Calculations on triclinic BeZn3HgTe5 (beryllium zinc mercury telluride) in P1 with OFR2 (remark: doubtful: it includes the strain energy of another functional's geometry) yield an E_form of -0.40 eV atom⁻¹.

Calculations on Hf2TeS3 in P-3m1 with r²SCAN+D3(BJ) yield an E_form of -1.65 eV atom⁻¹.

With HSE06, we obtain for rhombohedral CoAuSn6 intermetallic in R-3 (remark: doubtful: it includes the strain energy of another functional's geometry) an E_form of 0.13 eV atom⁻¹.

Calculations on chalcopyrite ZnGeP2 in I-42d with AM05 (remark: doubtful: it includes the strain energy of another functional's geometry) yield an E_form of -0.21 eV atom⁻¹. Experiment gives it a formation enthalpy of -96.7 kJ/mol.

Calculations on CuCd2InS4 in I-42m with LDA (remark: doubtful: it includes the strain energy of another functional's geometry) yield an E_form of -0.62 eV atom⁻¹.

With r2SCAN, we obtain for hexagonal Y2RuFe3 intermetallic in P63/mmc (remark: doubtful) an E_form of -0.10 eV atom⁻¹.

With r2SCAN, we obtain for hexagonal RhZn2Ga intermetallic in P63/mmc an E_form of -0.37 eV atom⁻¹.

With LDA, we obtain for rhombohedral ordered Mg0.75Zn0.25InAsSe in R3m (remark: doubtful: it includes the strain energy of another functional's geometry) an E_form of -0.59 eV atom⁻¹.

Calculations on orthorhombic ordered Hg0.25Cd0.75S in Amm2 with vdW-DF3-opt1 yield an E_form of -0.57 eV atom⁻¹.

With HSE06, we obtain for orthorhombic ordered MgS0.2Te0.8 in Imm2 an E_form of -1.11 eV atom⁻¹.

With WC, we obtain for rhombohedral ordered Hf0.25Zr0.75SeH2 in R3m an E_form of -0.95 eV atom⁻¹.

With r²SCAN+D3(BJ), we obtain for tetragonal ordered Ba2As0.5P0.5 in P4/mmm an E_form of -1.08 eV atom⁻¹.

Calculations on orthorhombic NaLiTe (sodium lithium telluride) in Pnma with GAM yield an E_form of -0.73 eV atom⁻¹.

With LDA, we obtain for cubic AgRh5Se8 (silver rhodium selenide) in F-43m an E_form of -0.35 eV atom⁻¹.

Calculations on hexagonal Nb7C3N4 in P-6m2 with r²SCAN-L (remark: doubtful: it includes the strain energy of another functional's geometry) yield an E_form of -0.89 eV atom⁻¹.

Calculations on orthorhombic Ti2Pt3 intermetallic in Cmcm with PBEsol yield an E_form of -0.94 eV atom⁻¹.